formula	system	theory	remark	transition-state energy relative to the adsorbed state [eV]	ΔE‡ measured from the infinitely separated reactants [eV]	reverse activation energy from the adsorbed products [eV]	overall energy barrier including desorption (largest rise from any state to a later one) [eV]
α-cristobalite SiO2(101) with 4.9 single Si-OH groups per nm²	reaction O-TaCl4* + GeH4 → O-TaHCl3* + GeH3Cl (ligand swap with a co-reactant; following O-H* + TaCl5 → O-TaCl4* + HCl; the grafted Ta is bonded to one O and one OH of the surface), surface cell area 1.63 nm²	RPBE//r²SCAN+rVV10	not checked against measurements	1.06	1.13	0.45	1.13